formula  symmetry  case  method  result
Cl4 Cr1 H1  C2/c  -  r2SCAN+U+rVV10 shifted to the HSE06 gap  static refractive index n(0) 1.83; high-frequency relative permittivity 3.35; n(589 nm) 1.88; birefringence in the long-wavelength limit 0.135; optical anisotropy Δn (589 nm) 0.141; Vd 23
Mg3MoN4  Pmn21  -  DFT-HSE06  computed smallest direct gap 4.32 eV; computed E_gap with SO coupling 4.25 eV
Bi1 In1 Mo1 O6  P3̄1c  -  DFT-r2SCAN  distance to the convex hull 134 meV/atom; cohesion energy 4.78 eV atom⁻¹; density 7.02 g/cc; ΔEf with SOC -1.677 eV atom⁻¹
Fe2AgAl3  P4/mmm  -  DFT-r2SCAN  normalized volume derivative of the magnetic moment, (V/M)(dM/dV) 2.44; hydrostatic bulk modulus 115 GPa
Ca3 Ga1 Zn1  Cmcm  -  DFT-r2SCAN  volume-normalised absorption cross-section of a small spherical particle in water over 400–700 nm 35 μm²/μm³; volume-normalised absorption cross-section of a small spherical particle in water over 700–1350 nm 5.7 μm²/μm³
Ga1 Ir5 Sc2 Si2  P4/mbm  -  DFT-r2SCAN  Ga 4p orbital occupancy per atom 2.4; centroid of the occupied Ga 4p PDOS (EF = 0) -4.12 eV; Si 3p orbital occupancy per atom 2.8; centroid of the occupied Si 3p PDOS (EF = 0) -5.46 eV
Ca1 K2 Np1 Te4  P2/m  -  r2SCAN+rVV10  volume 35.9 A^3/atom
Ga2 Mg3 Ni4  C2/m  -  DFT-r2SCAN  volume 15.0 A^3/atom
C3 P1 Zr4  R3̄m  -  DFT-r2SCAN  volume 14.4 A^3/atom
Cr2 Pt1 Te6  P3̄1m  -  r2SCAN+rVV10  magnetic moment per atom 0.00 μB/atom
Br6 Fr2 Rb1 Y1  Fm3̄m  -  DFT-HSE06  computed smallest direct gap 5.27 eV; computed E_gap with SO coupling 5.17 eV; computed smallest direct gap including spin–orbit coupling (SOC) 5.17 eV
Ag7 Pt3  Amm2  -  DFT-r2SCAN  formation energy from the elements 0.00 eV atom⁻¹
Mn1 Ta2 W1  Fm3̄m  -  DFT-r2SCAN  distance between the nearest tantalum and manganese atoms 2.73 Å; distance between the nearest tantalum and tungsten atoms 2.73 Å
Co1 Fe1 Ga1 Ir1  F4̄3m  193Ir Mössbauer spectroscopy  DFT-r2SCAN  isomeric shift of iridium referred to Ir metal 0.18 mm/s; QS(Ir) 0.00 mm/s
Ca1 O4 Ru1 Sr1  I4mm  -  DFT-r2SCAN  principal component of the electric field gradient at the strontium site -4.85 ×10²¹ V/m²; ηQ(Sr) 0.00; Sr quadrupolar coupling constant CQ (absolute value) 35.7 MHz; highest Sr NQR frequency 5.96 MHz; principal component of the electric field gradient at the calcium site -2.62 ×10²¹ V/m²; ηQ(Ca) 0.00
La4 Ni3 Rh1  Pmm2  -  DFT-r2SCAN  compression modulus 61 GPa